First-principles data

According to rev-vdW-DF2, the reaction Rh(cod)(Cp)* → Rh(cyclo[CH2CH2CHCHCH2CHCHCH])(Cp)* + H* on Rh(111) precovered with 5.7 NH per nm² (1.57 nm² cell, cod: 1,5-cyclooctadiene) (remark: this method missed its lab check on clean surfaces' barriers; it binds differently on the clean surface) has an energy of the transition state less that on the clean surface, both relative to the gas of 1.02 eV.
According to r2SCAN, an O vacancy (charge +1; the missing O was bonded to 2 Ga and 1 Zn; nearest metals Ga at 1.7 Å, Ga at 1.8 Å, Zn at 3.3 Å, Ga at 3.9 Å and In at 3.9 Å) in InGaZnO4 in a low-density amorphous state at 5.24 g/cm³ (remark: not checked against measurements; a learned potential made the glass; this form is never the stable one in HSE06) has a standard deviation of the whole ESR pattern from In, Ga and H hyperfine splittings of 74.9 mT, a standard deviation of the whole ESR pattern from In, Ga and H hyperfine splittings (without the nucleus that adds most) of 14.4 mT and a participation ratio of the spin (as a share of a cell of about 170 atoms) of 0.038.
According to r²SCAN+rVV10, NH2 on Si(100)-(2×1) where every dimer carries one OH on one atom and one H on the other, the OH always on the same side of the row (coverage 0.85 per nm², reacted: its N on 2 Si, inserted into a surface bond, and in the surface 1 Si-Si bond opened) (remark: not checked against measurements; electrons probably enter the slab's conduction band, so it's sensitive to the cell and method; other products may be lower) has a reactive adsorption energy from the gas (negative if exothermic) of -2.41 eV.
At the transition-state theory on r²SCAN+rVV10 level, (cyclopentadienyl)tris(dimethylamido)hafnium adsorbed on a full inhibitor layer of HCOOH (bound by HCOOH → CHO2* + ½ H2; 7.6 per nm²) on clean ruthenium (0001) surface (1.57 nm² supercell, gas pressure 10 Pa) (remark: not checked against measurements; with estimated vibrations) shows a log10 of the equilibrium fractional coverage by the intact molecule, ignoring reactions (250 °C) of -5.3.
According to transition-state theory on rev-vdW-DF2//r²SCAN+rVV10 (no better than guessing on published processes), the initial uptake of HfI4 after the inhibitor trimethoxy(propyl)silane (100 Pa; a layer with a one-molecule gap in each cell wherever it stays) on clean W(110) vs. amorphous SiO2 with 4.1 OH/nm² (precursor pressure of 10 Pa) (remark: this method missed its lab check on sticking probabilities; first steps on ideal surfaces, not a film's selectivity; one patch of a glass that a learned potential made; the reference surface relaxed to a lower form; the slab has a lower form; this approach missed its lab check on selectivity) has a log10 of the uptake rate on W(110) over that on SiO2 (150 °C) of 0.0.
At the vdW-DF2 level, 1,3-dimethylimidazol-2-ylidene adsorbed on Mo(110), with half a layer of O in threefold hollows (2×1) (coverage 0.89 per nm², intact) (remark: not checked against measurements) shows an adsorption energy (negative if bound) of -1.42 eV.
At the r2SCAN level, a Fe interstitial defect in monoclinic HfO2 (remark: this charge state isn't settled) shows a Bader charge of the Fe atom (defect charge +2) of 1.16 e and a Bader charge of the Fe atom (defect charge +1) of 0.90 e.
At the ωB97M-V//ωB97X-D3(BJ) level, O loss from PtOCl2⁺ to give PtCl2⁺ in the gas phase (remark: not checked against measurements) shows a dissociation energy at 0 K of 2.87 eV.
According to r²SCAN+rVV10, one Ti atom on a perfect, vacancy-free 1H-MoSe2 ML sheet (freestanding) (remark: not checked against measurements; assumes that the spin changes freely; a lower state that displaces an atom of the sheet isn't counted) has a barrier to pass through the sheet from its deepest site of 1.28 eV.
At the transition-state theory on optB88-vdW//r²SCAN+rVV10 level, (2,4-dimethylpentadienyl)(ethylcyclopentadienyl)ruthenium adsorbed on a full inhibitor layer of butanethiol (bound by BuSH → C4H9S* + ½ H2; 5.6 per nm²) on bare (100) face of TiN (surface cell area 1.78 nm²) (remark: not checked against measurements; the reference layer relaxed to a lower form; with estimated vibrations) shows a log10 of the rate constant of molecular desorption in s⁻¹ (150 °C) of 12.9.
At the PBEsol level, Ge (space group #227) (stretched along [110], otherwise unconstrained) (remark: the same calculation in r2SCAN missed its lab check) shows an ideal tensile strength (first peak of the true stress) of 10.9 GPa.
According to harmonic transition-state theory on RPBE//rev-vdW-DF2, the reaction CH3NCH2* → CH3NCH* + H* on Ru/Si-terminated CsCl-type RuSi(110) has a log10 of the forward rate constant in s⁻¹ (200 °C) of 9.5, a log10 of the forward rate constant in s⁻¹ (300 °C) of 10.3, a log10 of the forward rate constant in s⁻¹ (400 °C) of 10.8, a log10 of the backward rate constant in s⁻¹ (300 °C, per site at unit coverages) of 7.9 and a log10 of the reaction probability per collision from the gas (300 °C) of -6.4.
According to HSE06, substitutional Os on the Si site in quartz (SiO2) (space group #154) (total magnetization (μB): 2 for q = 0, 3 for q = -1, metastable minimum for q = 0) (remark: a lower electronic state was found; such energies were too low in their lab check) has a vertical emission energy if radiative (electron capture at charge 0) of 1.81 eV, a vertical photoionization energy (electron release from charge -1) of 4.62 eV, a vertical emission energy if radiative (hole capture at charge -1) of 3.20 eV and a vertical photoionization energy (hole release from charge 0) of 6.01 eV.
At the HSE06-D3(BJ)//r²SCAN+rVV10 level, the reaction H* + H* → H2(g) (recombinative desorption) at neighbouring atoms of two dimers in one row (Si-H and Si-H) on otherwise clean Si(001)-2×1, with one P atom just under the site (2.36 nm² cell) (remark: r2SCAN+rVV10 missed its lab check on barriers; a bare dimer is flat rather than buckled in some state; its electronic state is in doubt) shows an activation barrier of 2.45 eV and a reverse barrier (from the adsorbed products) of 0.21 eV.
According to r2SCAN, an O atom (bonded to 1 In and 2 Zn at 2.02 to 2.20 Å) in a-InGaZnO (In:Ga:Zn = 5:1:3) (defect-free, melt-quenched sample 3) (remark: such values missed their lab check; a learned potential made the glass) has a quadrupole coupling C_Q of ¹⁷O of -2.12 MHz and a field-gradient asymmetry η of 0.34.
According to PBEsol, O migration by the interstitial mechanism in Ni (space group Fm-3m) (path: the lowest for long-range travel) has a migration barrier of 0.60 eV.